ferroelectric orthorhombic HfO2, substitutional aluminum on the hafnium site next to an oxygen monovacancy (Al(Hf)–V(O)), charge +2, spin 1/2, on the O site with 4 Hf at a mean 2.18 Å, about C1 symmetry, nucleus: Hf with 7 O at 2.01 to 2.32 Å, 2.32 Å from the atom with the most spin | r2SCAN on HSE06 geometries (remark: the electron may be partly the host's own) | spin density integrated over the atom's Voronoi cell: -0.006 electrons